Simulation summary

Crystal, Space group, Theory, Result
HfVIr(110) surface, Cmcm, DFT-r2SCAN, WF 4.10 eV
full-Heusler Rh2MnSn, -, DFT-r2SCAN, weighted surface energy γ̄ (Wulff shape) 1.587 J/m²; Wulff shape flatness 1; equilibrium crystal shape (ECS) elongation 1; sphericity of the Wulff shape 0.92; nanoparticle formation energy (size 5 nm) -0.399 eV per atom